Calculated properties

Li$_{3}$MgRh$_{4}$Zn$_{4}$ (Cm, monoclinic) by r2SCAN+SOC (remark: doubtful: it includes the strain energy of another functional's geometry) -> ΔE$_{f}$ -0.30 eV/atom
Ca5Ir3O12 (P-62m), Mn substituting for Ir, 1 in 6 by PBEsol (remark: doubtful: the cells may be in different spin or electronic states, so their differences needn't come from the stated change) -> density of electronic states g(E) within roughly 0.4 eV on either side of the Fermi level 0.351 states/eV per atom